{"compound": "AlMe3 adsorbed on Si0.5Ge0.5(100)-(2×1), with one H on each dimer atom", "system": "undissociated, 0.82 molecules/nm²", "method": "r2SCAN+rVV10", "remark": "one random arrangement of the alloy; at best metastable, as a reacted form is lower in r2SCAN+rVV10", "deformation energy of the surface [eV]": 0.04, "deformation energy of the adsorbate [eV]": 0.06, "interaction energy of the deformed adsorbate and surface [eV]": -0.65, "nonlocal dispersion term of the adsorption energy [eV]": -0.31}
{"compound": "a-HfO2 on a-InGaZn4O7", "system": "In atom (bonded to 5 O at 2.06 to 2.28 Å; 1.6 Å into the amorphous InGaZn4O7 from the interface) in a stack", "method": "HSE06 ΔSCF", "remark": "atoms' shifts narrowly missed their lab check; one small model of the interface", "core-level In 3d binding-energy shift (relative to the mean line inside the amorphous InGaZn4O7) [eV]": -0.28}
{"compound": "In-Ga-Zn oxide (amorphous, 1:3:2 metal atomic ratio)", "system": "Ga atom (neighbours O at 1.83, 1.85 and 1.90 Å; nearest metal Ga at 3.10 Å; 1.89 Å from the defect) with the most spin in its sphere at an O vacancy (charge +1; the missing O was bonded to 3 Ga; nearest metals Ga at 1.9 Å, Ga at 1.9 Å, Ga at 2.1 Å, Ga at 3.5 Å and Ga at 3.6 Å)", "method": "HSE06 on r2SCAN geometries", "remark": "not checked against measurements; a learned potential made the glass; this method's Ga and In couplings were 30 to 70% too small in two measured radicals; the isotropic part lacks core polarization; this form is never the stable one in HSE06", "isotropic ⁶⁹Ga hyperfine coupling [MHz]": 3038, "principal ⁶⁹Ga hyperfine value (smallest in size) [MHz]": 2958, "principal ⁶⁹Ga hyperfine value (middle in size) [MHz]": 2958, "principal ⁶⁹Ga hyperfine value (largest in size) [MHz]": 3198}
{"compound": "an isolated pair of neutral P and Te atoms", "system": "lowest electronic state found, relative to the separate atoms", "method": "scalar-relativistic Hartree-Fock", "remark": "not checked against measurements", "interaction energy (0.25 Å apart) [eV]": 8263.0, "interaction energy (0.3 Å apart) [eV]": 5523.6, "interaction energy (0.35 Å apart) [eV]": 3805.4, "interaction energy (0.4 Å apart) [eV]": 2678.9, "interaction energy (0.45 Å apart) [eV]": 1942.9, "interaction energy (0.5 Å apart) [eV]": 1451.2}